- tetragonal Ca5Au4Ga [P4/mmm]: r2SCAN absorptive part of the interband relative permittivity at 3 eV 6.0, absorptive part of the interband relative permittivity at 5 eV 5.1